an isolated pair of neutral He and As atoms, lowest electronic state found, relative to the separate atoms / scalar-relativistic r²SCAN (remark: not checked against measurements) / V(r = 0.07 Å): 8024.1 eV / V(r = 0.1 Å): 4704.6 eV / V(r = 0.125 Å): 3282.9 eV / V(r = 0.15 Å): 2391.3 eV / V(r = 0.2 Å): 1368.6 eV / V(r = 0.25 Å): 843.4 eV
gas-phase reaction InF3(thf) → InF3 + THF, thf: tetrahydrofuran / a collision-limit estimate on r²SCAN-D4//PBE0-D3(BJ) (remark: not checked against measurements) / upper limit of log10 k∞ (k∞ in s⁻¹) at 200 °C: 3.8 / upper limit of log10 k∞ (k∞ in s⁻¹) at 300 °C: 6.2 / upper limit of log10 k∞ (k∞ in s⁻¹) at 400 °C: 7.9
ordinary oxygen site in the vicinity of the interface of amorphous HfO<sub>2</sub> on amorphous In<sub>2</sub>O<sub>3</sub>, 1.6 Å into the amorphous In2O3 from interface 2, total charge +1, reaction: O-H → H on another O, sought towards the channel's middle / r²SCAN + transition-state theory with a kT/h prefactor (remark: one path at one site in one model; the reactants have a lower arrangement; not checked against measurements) / log10 k<sub>f</sub> (k<sub>f</sub> in s⁻¹, ZPE-corrected) at 125 °C: 10.3 / log10 k<sub>f</sub> (k<sub>f</sub> in s⁻¹, ZPE-corrected) at 400 °C: 11.6
gaseous Hf(NMe2)3 / PBE0-D3(BJ) / total dipole moment: 0.32 D / E(HOMO): -4.00 eV / computed HOMO-LUMO separation: 3.04 eV / ZPE: 639.5 kJ/mol / S⦵(298 K): 534 J/(mol K) / strongest infrared absorption peak, harmonic wavenumber: 2971 cm^-1
clean (110) facet of W, reaction Hf(NEtMe)4 → Hf(NEtMe)3* + NEtMe* (Hf(NEtMe)4 = tetrakis(ethylmethylamido)hafnium) at a full inhibitor layer of trimethoxy(propyl)silane (bound by Si(nPr)(OMe)3 → SiC5H13O2* + CH2O* + ½ H2; 2.0 per nm²), cell footprint 1.48 nm², gas pressure set to 10 Pa / transition-state theory on optB88-vdW//r²SCAN+rVV10 (remark: not checked against measurements; from a constrained structure, not a true saddle; the inhibitors move aside, over an unknown barrier; with estimated vibrations) / log10 k<sub>fwd</sub> (k<sub>fwd</sub> in s⁻¹, adsorbed reactant) at 250 °C: -30.1
HBr/GaAs(110), clean surface, coverage 0.74 per nm², reacted: split into Br (on Ga) and H (on As), 1 Br-H bond opened / ωB97M-V//r²SCAN+rVV10 (remark: the same calculation in r2SCAN+rVV10 missed its lab check; other products may be lower) / adsorption energy of the reacted state relative to the gas-phase molecule (negative if exothermic): -1.23 eV
Al-Sc compound Al<sub>3</sub>Sc [Pm-3m, no. 221], freestanding nanowire (growth direction [110], diameter 0.95 nm), 24 atoms/cell, cell formula Al<sub>18</sub>Sc<sub>6</sub>, 300 K, I ∥ wire axis / PBEsol on rescaled r²SCAN geometries (remark: not checked against measurements) / Sharvin conductance at a Fermi-level offset of -0.2 eV: 3.80 G₀ / Sharvin conductance at a Fermi-level offset of -0.1 eV: 5.77 G₀ / Sharvin conductance at a Fermi-level offset of +0.1 eV: 3.48 G₀ / Sharvin conductance at a Fermi-level offset of +0.2 eV: 3.99 G₀
BAs [F-43m, no. 216], 30° Shockley partial dislocation, Burgers vector 1/6⟨112⟩, line along ⟨110⟩, glide plane (111), core structure: glide set, with its core atoms paired along the line, dipole array with cores 16 Å apart / r2SCAN (remark: the same calculation in HSE06 missed its lab check) / E<sub>HOMO</sub> − E<sub>VBM</sub>(bulk) over both dislocation cores, with bulk E<sub>g</sub> = 1.4 eV: 0.11 eV / lowest unoccupied level relative to the bulk VBM (over both cores, bulk band gap 1.4 eV): 0.70 eV